Computed values

| formula | symmetry | system | method | remark | top optical phonon [cm-1] |
|---|---|---|---|---|---|
| AlCl3 | C2/m | +1.5% biaxial strain in the (001) plane, other dimensions held | PBE+D3(BJ) | without LO-TO splitting | 431 |
| tetragonal Al2CuNi | P4/mmm | +3.6% biaxial strain in the (001) plane | PBE | without LO-TO splitting | 373 |
| cubic ZnCs4Cl6 | Im-3m | at 4.5 GPa | PBEsol | without LO-TO splitting | 210 |
| AuO2 | R-3m | - | optB88-vdW | without LO-TO splitting | 432 |
| ordered PbS0.5Se0.5 | - | atomically thin sheet | SevenNet-l3i5 (machine-learned potential) | without LO-TO splitting | 230 |
| orthorhombic GeTiO4 | Cmmm | on the lattice of GeSiO4 | PBE | without LO-TO splitting | 960 |
| inverse Heusler Mn2CoAl | F-43m | +2.4% biaxial strain in the (001) plane | PBEsol | doubtful; without LO-TO splitting | 370 |
| orthorhombic Ti2ZrPb3O9 | Cmmm | - | PBEsol | without LO-TO splitting | 797 |
| tetragonal MoAl2O6 | P4_2/mnm | - | CHGNet 0.3.0 (machine-learned potential) | without LO-TO splitting | 743 |
| tetragonal ThSbS | P4/nmm | on the lattice of ThSbSe | r2SCAN | without LO-TO splitting | 229 |
| tetragonal CrZrNbN3 | I4mm | - | SevenNet-0 (machine-learned potential) | not the ground state; without LO-TO splitting | 510 |
| orthorhombic W6Ta | Fmmm | - | EAM (force field) | without LO-TO splitting | 231 |